Calculated properties

r2SCAN+rVV10 run on HNEtMe adsorbed on bare Mo(110), 0.89 intact molecules per nm² finished: shortest bond length between an N atom of the adsorbate and an Mo atom of the surface = 2.34 Å, largest change in d(C–N) from the free to the adsorbed molecule = 0.032 Å
r2SCAN run on amorphous In-Ga-Zn oxide (In:Ga:Zn = 1:3:6), Zn atom (bonded to 3 O at 1.87 to 1.96 Å), defect-free, quenched sample 2 (remark: such values missed their lab check; a learned potential made the glass) finished: nuclear quadrupole coupling constant C_Q of ⁶⁷Zn = 50.0 MHz, quadrupole asymmetry parameter η = 0.60
PBEsol ΔSCF on HSE06 geometries run on Al₂O₃-covered GaN(0001), O atom (bonded to 3 Al at 1.72 to 1.85 Å; 4.4 Å from the defect's centre; 5.1 Å into the amorphous Al2O3 from the interface at the Ga face (0001) of GaN) at an O vacancy (charge +2; 3.6 Å into the amorphous Al2O3 from the interface at the Ga face (0001) of GaN) in a stack (remark: atoms' shifts narrowly missed their lab check; one small model of the interface; the glass has partly ordered; includes a wider rearrangement of the stack) finished: O 1s binding energy shift with respect to the same atom without the defect = 0.86 eV, initial-state contribution to the O 1s core-level shift relative to the same atom without the defect = 0.82 eV, final-state component of the O 1s CLS vs. the same atom in the defect-free cell = 0.04 eV
PBEsol + Landauer transport run on interface joining the (111) face of fcc copper to the (0001) face of hcp ruthenium, lowest in energy among 3 small supercells, in bottom-up order, commensurate at 13:12 surface cells, at most 1.4% strain, 16° relative rotation of close-packed rows, roughly 25% of atoms randomly interchanged between the two interfacial monolayers (remark: the same calculation in r2SCAN missed its lab check on sharp joins of pure metals; the mixing is imposed, and needn't be stable) finished: RA = 0.808 fΩ m², ⟨R⟩ for electrons impinging from the bottom Cu lead = 41.8 %, electron reflection coefficient R (mean), top Ru side incidence = 62.4 %, Landauer conductance divided by cross-sectional area = 0.6454 ×10¹⁵ S/m²
PBEsol (partly with r2SCAN force constants) + T-matrix and Boltzmann transport run on ZnInGaO₄ in #160, point defect Ca_Ga, orientationally averaged, ordered configuration, 1×10²⁰ cm⁻³ defects in the -1 charge state, without scattering by free carriers (remark: the same calculation in r2SCAN missed its lab check on dopants that give free carriers; the defect's scattering is probably a little low; the real, disordered material conducts heat much less well) finished: phonon heat conductivity at a temperature of 200 K = 34.5 W/m·K, phonon heat conductivity at a temperature of 400 K = 14.9 W/m·K, phonon heat conductivity at a temperature of 600 K = 9.48 W/m·K
ωB97X-D3(BJ) run on Si(OCH₃)₃(CH₂CH₂CH₃)···Si(OH)(CH₃)(OSiH₃)₂ pre-reactive complex leading to Si(CH₃)(OSiH₃)₂(OSi(OCH₃)₂(CH₂CH₂CH₃)) + CH₃OH in the gas phase, singlet; second reactant: a molecular model of a silanol beside a methyl; surface modeled: a low-k organosilicate finished: distance between the H and O atoms that become bonded in the reaction = 1.82 Å, Mayer bond order for the hydrogen–oxygen bond established in the course of the reaction = 0.04
ωB97M-V/SMD//B3LYP-D4 with no outer waters run on aqueous conversion of [Zr(O2)(OH)2(H2O)2] (roughly trigonal prismatic, singlet, ligand bound by 2 O) to [Zr(HO2)(OH)3(H2O)2] (octahedral, singlet, ligand bound by 1 O, protonated at O), balanced by liquid water; ligand, in any protonation state: peroxide (remark: not checked against measurements) finished: standard-state Gibbs free energy change (25 °C) = 13.3 kJ mol⁻¹
PBE0-D3(BJ) run on gaseous WCl5(NCMe), NCMe: acetonitrile finished: total dipole moment = 8.55 D, orbital energy of the HOMO = -6.37 eV, computed frontier orbital energy gap = 2.37 eV, zero point energy = 141.6 kJ mol⁻¹, standard molar entropy S°_m(298 K) = 517 J/(mol K), harmonic frequency of the strongest IR band = 372 cm^-1